InGa₅B₂Sb₈ in R3m, ε_[112̄0] = -2%, uniaxial by MACE-MPA-0+D3(BJ) (machine-learned potential) -> energy relative to the unstrained cell 2.020 meV/atom, uniaxial stress, positive in tension -1.205 GPa
CaAlF6 in Fm-3m, +1.5% uniaxial strain along [111], other dimensions held by PET-MAD-S 1.6 (machine-learned potential) -> energy relative to the unstrained cell 0.861 meV/atom, uniaxial stress, positive in tension 1.110 GPa
D03 Mn₃Si, uniaxial strain ∥ [001]: -3.6%, transverse dimensions constant by PET-OMat-S (machine-learned potential) -> energy relative to the unstrained cell 16.56 meV/atom, uniaxial stress, positive in tension -14.00 GPa
HfPt3S8 in P-3m1, -3% biaxial strain in the (0001) plane by optB88-vdW -> energy relative to the unstrained cell 22.95 meV/atom, mean in-plane stress, positive in tension -6.188 GPa